DFT-HSE06 predicts that K3Ti2O4F3 (Fmm2) has a computed VBM–CBM gap of 3.44 eV.

DFT-HSE06 gives KNa2NbO4 (I-42m) a computed VBM–CBM gap of 5.87 eV.

r2SCAN+rVV10 predicts that Ba2RhPdI (P-6m2) has a computed VBM–CBM gap of 0.00 eV.

DFT-PBEsol gives IrBe2 (P4/nmm) a computed VBM–CBM gap of 0.00 eV.

DFT-HSE06 predicts that Ge2O3Te (Ima2) has a computed VBM–CBM gap of 2.95 eV.

DFT-HSE06 predicts that BiAlWO6 (P312) has a computed VBM–CBM gap of 2.79 eV.

DFT-HSE06 gives Cs4TeS5 (Cm) a computed VBM–CBM gap of 2.26 eV.

DFT-HSE06 predicts that LiInSnTe4 (I-4) has a computed VBM–CBM gap of 1.59 eV.

DFT-HSE06 gives Cu2MgGeSe4 (Pc) a computed VBM–CBM gap of 1.36 eV.

DFT-HSE06 predicts that AgAu3Se2 (R-3m) has a computed VBM–CBM gap of 1.51 eV.

GW (G0W0@r2SCAN) gives NaLi2TaS4 (I-42m) a computed VBM–CBM gap of 4.46 eV.

HSE06+D3 gives Ag2HgTeI2 (Cmc21) a computed VBM–CBM gap of 2.30 eV.

HSE06+D3 predicts that (HF)3(NF3) (P1) has a computed VBM–CBM gap of 8.70 eV.

r2SCAN+rVV10 predicts that AgZn2GaTe4 (I-42m) has a computed VBM–CBM gap of 1.26 eV.

r2SCANh predicts that Tl2CdAs2Te5 (P3m1) has a computed VBM–CBM gap of 0.56 eV.

G0W0 with spin-orbit coupling predicts that Tl2Cr2O7 (C2/c) has a computed VBM–CBM gap of 3.64 eV.

DFT-HSE06 gives SmMnO3 (Pnma) (remark: 4f levels left out) a computed VBM–CBM gap of 2.65 eV.

DFT-HSE06 gives Cs2AgAuI4 (Cm) a computed VBM–CBM gap of 3.30 eV.

DFT-HSE06 predicts that K2AgSbBr6 (Fm-3m) has a computed VBM–CBM gap of 1.43 eV.

DFT-HSE06 gives Li3MoO4(OH) (Cc) a computed VBM–CBM gap of 4.15 eV.

DFT-HSE06 predicts that Ba2NiTiO5 (P4/mmm) has a computed VBM–CBM gap of 3.19 eV.

r2SCAN+rVV10 predicts that NaSn4(PO4)3 (R3c) has a computed VBM–CBM gap of 4.08 eV.

GW (G0W0@r2SCAN) gives orthorhombic CaHfO3 (Pnma) a computed VBM–CBM gap of 6.88 eV.

r2SCAN+rVV10 gives Bi2PoSe2 (R-3m) a computed VBM–CBM gap of 0.62 eV.

HSE06+D3 gives 3R-ZrCl2 a computed VBM–CBM gap of 1.38 eV.

Experimentally, Zn2GeO4 (R-3) has a band gap of 4.68 eV. DFT-HSE06 predicts that cubic spinel Zn2GeO4 has a computed VBM–CBM gap of 3.47 eV.

r2SCAN+rVV10 predicts that NaI3Br3 (Cm) has a computed VBM–CBM gap of 0.95 eV.

DFT-r2SCAN gives Sr2GaGe (Amm2) a computed VBM–CBM gap of 0.00 eV.

DFT-HSE06 predicts that InTaO3 (R-3) has a computed VBM–CBM gap of 1.35 eV.

DFT-HSE06 gives LiBiSe2 (I41/amd) a computed VBM–CBM gap of 0.84 eV.

DFT-HSE06 gives Cd2CSe2Br4 (P2/m) a computed VBM–CBM gap of 2.27 eV.

DFT-HSE06 gives TlCuZnS2 (I-4m2) a computed VBM–CBM gap of 1.84 eV.